Simulation summary

r²SCAN run on HfPt7Si2 (I4/mmm) finished: Hf 5d contribution to N(E_F) in states per eV per Hf atom = 0.18, Pt 5d contribution to N(E_F) in states per eV per Pt atom = 0.15, Si 3p contribution to N(E_F) in states per eV per Si atom = 0.19
r²SCAN run on YScPdCu (F-43m) finished: Y 4d contribution to N(E_F) in states per eV per Y atom = 0.76, Sc 3d contribution to N(E_F) in states per eV per Sc atom = 0.86, Pd 4d contribution to N(E_F) in states per eV per Pd atom = 0.20, Cu 3d contribution to N(E_F) in states per eV per Cu atom = 0.12
r²SCAN run on K2LiZnF6 (Fm-3m) finished: Zn 3d contribution to N(E_F) in states per eV per Zn atom = 1.03, F 2p contribution to N(E_F) in states per eV per F atom = 0.54
r²SCAN run on antiperovskite Mn3InN (Pm-3m) finished: Mn 3d contribution to N(E_F) in states per eV per Mn atom = 0.63, In 5s contribution to N(E_F) in states per eV per In atom = 0.047, In 5p contribution to N(E_F) in states per eV per In atom = 0.39, N 2p contribution to N(E_F) in states per eV per N atom = 0.091
r²SCAN run on YAgGa (C2/m) finished: Y 4d contribution to N(E_F) in states per eV per Y atom = 0.67, Ag 4d contribution to N(E_F) in states per eV per Ag atom = 0.051, Ga 4s contribution to N(E_F) in states per eV per Ga atom = 0.024, Ga 4p contribution to N(E_F) in states per eV per Ga atom = 0.41
r2SCAN+rVV10 run on LaYScTe3 (P2_1/m) finished: La 5d contribution to N(E_F) in states per eV per La atom = 0.39, La 4f contribution to N(E_F) in states per eV per La atom = 0.12, Y 4d contribution to N(E_F) in states per eV per Y atom = 0.70, Sc 3d contribution to N(E_F) in states per eV per Sc atom = 0.89, Te 5s contribution to N(E_F) in states per eV per Te atom = 0.005, Te 5p contribution to N(E_F) in states per eV per Te atom = 0.093
r²SCAN run on Y3Ir2Si2 (Cmcm) finished: Y 4d contribution to N(E_F) in states per eV per Y atom = 0.57, Ir 5d contribution to N(E_F) in states per eV per Ir atom = 0.27, Si 3p contribution to N(E_F) in states per eV per Si atom = 0.23
r²SCAN run on Yb3Co2H12 (P-3m1) finished: Yb 5d contribution to N(E_F) in states per eV per Yb atom = 0.044, Yb 4f contribution to N(E_F) in states per eV per Yb atom = 2.80, Co 3d contribution to N(E_F) in states per eV per Co atom = 0.12, H 1s contribution to N(E_F) in states per eV per H atom = 0.006
r²SCAN run on IrAl2 (Cmcm) finished: Ir 5d contribution to N(E_F) in states per eV per Ir atom = 0.17, Al 3p contribution to N(E_F) in states per eV per Al atom = 0.13
r²SCAN run on MgRh2Zn2Ga2 (R-3m) finished: Rh 4d contribution to N(E_F) in states per eV per Rh atom = 0.65, Zn 3d contribution to N(E_F) in states per eV per Zn atom = 0.009, Ga 4s contribution to N(E_F) in states per eV per Ga atom = 0.061, Ga 4p contribution to N(E_F) in states per eV per Ga atom = 0.55
r²SCAN run on Sc3ZnC2 (P6_3/mmc) finished: Sc 3d contribution to N(E_F) in states per eV per Sc atom = 0.62, Zn 3d contribution to N(E_F) in states per eV per Zn atom = 0.006, C 2p contribution to N(E_F) in states per eV per C atom = 0.14
r²SCAN run on NiPt6Au (P4/mmm) finished: Ni 3d contribution to N(E_F) in states per eV per Ni atom = 1.16, Pt 5d contribution to N(E_F) in states per eV per Pt atom = 0.94, Au 5d contribution to N(E_F) in states per eV per Au atom = 0.23
r²SCAN run on Ti4SiP (P4/mcc) finished: Ti 3d contribution to N(E_F) in states per eV per Ti atom = 0.61, Si 3p contribution to N(E_F) in states per eV per Si atom = 0.058, P 3p contribution to N(E_F) in states per eV per P atom = 0.051
r²SCAN run on CaAu3Ge2 (C2/m) finished: Ca 3d contribution to N(E_F) in states per eV per Ca atom = 0.26, Au 5d contribution to N(E_F) in states per eV per Au atom = 0.10, Ge 4s contribution to N(E_F) in states per eV per Ge atom = 0.061, Ge 4p contribution to N(E_F) in states per eV per Ge atom = 0.43
r²SCAN run on CaIn2Ga2 (I4/mmm) finished: Ca 3d contribution to N(E_F) in states per eV per Ca atom = 0.15, In 5s contribution to N(E_F) in states per eV per In atom = 0.084, In 5p contribution to N(E_F) in states per eV per In atom = 0.14, Ga 4s contribution to N(E_F) in states per eV per Ga atom = 0.058, Ga 4p contribution to N(E_F) in states per eV per Ga atom = 0.19
r²SCAN run on Sc6HfZr5 (C2/m) finished: Sc 3d contribution to N(E_F) in states per eV per Sc atom = 1.17, Hf 5d contribution to N(E_F) in states per eV per Hf atom = 1.45, Zr 4d contribution to N(E_F) in states per eV per Zr atom = 1.38
r²SCAN run on Sc3Mg2Ir (Cmmm) finished: Sc 3d contribution to N(E_F) in states per eV per Sc atom = 0.72, Ir 5d contribution to N(E_F) in states per eV per Ir atom = 0.33
r²SCAN run on MnRhPtZn (F-43m) finished: Mn 3d contribution to N(E_F) in states per eV per Mn atom = 0.21, Rh 4d contribution to N(E_F) in states per eV per Rh atom = 0.67, Pt 5d contribution to N(E_F) in states per eV per Pt atom = 0.31, Zn 3d contribution to N(E_F) in states per eV per Zn atom = 0.008
r²SCAN run on La2Pd5Si3 (Cmc21) finished: La 5d contribution to N(E_F) in states per eV per La atom = 0.84, La 4f contribution to N(E_F) in states per eV per La atom = 0.090, Pd 4d contribution to N(E_F) in states per eV per Pd atom = 0.28, Si 3p contribution to N(E_F) in states per eV per Si atom = 0.60
r2SCAN+rVV10 run on K4ThPu3Se8 (R-3m) finished: Th 6d contribution to N(E_F) in states per eV per Th atom = 0.11, Th 5f contribution to N(E_F) in states per eV per Th atom = 0.11, Pu 6d contribution to N(E_F) in states per eV per Pu atom = 0.16, Pu 5f contribution to N(E_F) in states per eV per Pu atom = 2.80, Se 4p contribution to N(E_F) in states per eV per Se atom = 0.024
r²SCAN run on Th2Zn17 (R-3m) finished: Th 6d contribution to N(E_F) in states per eV per Th atom = 0.51, Th 5f contribution to N(E_F) in states per eV per Th atom = 0.30, Zn 3d contribution to N(E_F) in states per eV per Zn atom = 0.005
r²SCAN run on Ca4PdAl3 (Pmm2) finished: Ca 3d contribution to N(E_F) in states per eV per Ca atom = 0.35, Pd 4d contribution to N(E_F) in states per eV per Pd atom = 0.14, Al 3p contribution to N(E_F) in states per eV per Al atom = 0.64
r²SCAN run on MoGaAl4 (P6_322) finished: Mo 4d contribution to N(E_F) in states per eV per Mo atom = 0.45, Ga 4s contribution to N(E_F) in states per eV per Ga atom = 0.019, Ga 4p contribution to N(E_F) in states per eV per Ga atom = 0.10, Al 3p contribution to N(E_F) in states per eV per Al atom = 0.055
r²SCAN run on ScPt6Al (P4/mmm) finished: Sc 3d contribution to N(E_F) in states per eV per Sc atom = 0.12, Pt 5d contribution to N(E_F) in states per eV per Pt atom = 0.76, Al 3p contribution to N(E_F) in states per eV per Al atom = 0.086
r²SCAN run on AgSe2 (Pa-3) finished: Ag 4d contribution to N(E_F) in states per eV per Ag atom = 0.26, Se 4p contribution to N(E_F) in states per eV per Se atom = 0.58
r²SCAN run on MoCrRh2 (I4/mmm) finished: Mo 4d contribution to N(E_F) in states per eV per Mo atom = 0.96, Cr 3d contribution to N(E_F) in states per eV per Cr atom = 1.07, Rh 4d contribution to N(E_F) in states per eV per Rh atom = 0.50
r²SCAN run on Sr2In3Ge (Pmm2) finished: Sr 4d contribution to N(E_F) in states per eV per Sr atom = 0.44, In 5s contribution to N(E_F) in states per eV per In atom = 0.019, In 5p contribution to N(E_F) in states per eV per In atom = 0.30, Ge 4s contribution to N(E_F) in states per eV per Ge atom = 0.040, Ge 4p contribution to N(E_F) in states per eV per Ge atom = 0.21
r²SCAN run on ScRh6GeP3 (P-6) finished: Sc 3d contribution to N(E_F) in states per eV per Sc atom = 0.39, Rh 4d contribution to N(E_F) in states per eV per Rh atom = 0.53, Ge 4s contribution to N(E_F) in states per eV per Ge atom = 0.012, Ge 4p contribution to N(E_F) in states per eV per Ge atom = 0.22, P 3p contribution to N(E_F) in states per eV per P atom = 0.25
r²SCAN run on Zr2Co3Ge2 (R3m) finished: Zr 4d contribution to N(E_F) in states per eV per Zr atom = 0.46, Co 3d contribution to N(E_F) in states per eV per Co atom = 0.77, Ge 4s contribution to N(E_F) in states per eV per Ge atom = 0.013, Ge 4p contribution to N(E_F) in states per eV per Ge atom = 0.31
r²SCAN run on HfMnRh2 (P4/mmm) finished: Hf 5d contribution to N(E_F) in states per eV per Hf atom = 0.17, Mn 3d contribution to N(E_F) in states per eV per Mn atom = 0.16, Rh 4d contribution to N(E_F) in states per eV per Rh atom = 0.19
r²SCAN run on Ca3Pa2ZrN6 (C2/m) finished: Ca 3d contribution to N(E_F) in states per eV per Ca atom = 0.36, Pa 6d contribution to N(E_F) in states per eV per Pa atom = 0.29, Pa 5f contribution to N(E_F) in states per eV per Pa atom = 1.37, Zr 4d contribution to N(E_F) in states per eV per Zr atom = 1.07, N 2p contribution to N(E_F) in states per eV per N atom = 0.053
r²SCAN run on Zr3Ge (I-4) finished: Zr 4d contribution to N(E_F) in states per eV per Zr atom = 1.17, Ge 4s contribution to N(E_F) in states per eV per Ge atom = 0.032, Ge 4p contribution to N(E_F) in states per eV per Ge atom = 0.22